Task: estimate the r2SCAN meta-GGA result for ZrHfCu (space group P4/mmm, no. 123).
Answer: mean atomic volume 18.9 Å^3/atom

Q: What does rev-vdW-DF2 give for TeAsBr (space group P3m1)?
A: The compression modulus is 29 GPa.

Q: What does LAK give for Ta3Sb4 (space group I4/mmm, no. 139)?
A: The mean density of states in a window of roughly ±0.2 eV centred on EF is 0.426 states/eV per atom.

Task: estimate the r2SCAN meta-GGA result for ScSnCl5 (space group Immm, no. 71).
Answer: formation energy -1.77 eV atom⁻¹

Task: estimate the r2SCAN meta-GGA result for ordered CaMg0.5Hg0.5Bi2 (space group I-4m2, no. 119).
Answer: formation energy -0.53 eV atom⁻¹

Task: estimate the PBEsol+DMFT result for LaMn2Si2N (space group Cmmm, no. 65) (uniaxial [100] strain of +0.5%).
Answer: long-time d-shell moment in the paramagnet (maximum over sites) 2.060 μB and largest instantaneous d-electron local moment 2.629 μB

Q: What does PET-OMAD-S (machine-learned potential) give for Mo2Au (space group I4/mmm, no. 139) (20 GPa)?
A: The mean atomic volume is 14.7 Å^3/atom.

Q: What does DFT-LDA give for TaFe3 (space group Pm-3m, no. 221)?
A: The elastic constant C12 is 244.6 GPa, the elastic constant C44 is 160.1 GPa, the largest on-site spin moment is 0.900 μB, the Poisson's ratio (Voigt–Reuss–Hill average) is 0.335, the aggregate compressional wave velocity VP is 5.794 km s⁻¹ and the speed of sound (shear waves, polycrystal) is 2.889 km s⁻¹.